KSrBi (space group Pnma) / r²SCAN+rVV10 / enthalpy of formation: -0.88 eV atom⁻¹
AgMnF3 (space group Pnma) / r²SCAN+U / largest altermagnetic band splitting: 0.05 eV / mean altermagnetic spin-splitting energy ⟨ΔE⟩: 0.007 eV / altermagnetic (AM) stabilisation energy ΔE = min(E_non-AM) − min(EAM): 3.7 meV per magnetic atom
RbYSe2 (space group R-3m) / GW (G₀W₀@r²SCAN) / calculated band gap: 3.55 eV
Ba2OS (space group R-3m) / r²SCAN / density: 5.03 g/cc / energy above the lowest-energy combination of other phases: 87 meV per atom / E_coh: 4.97 eV atom⁻¹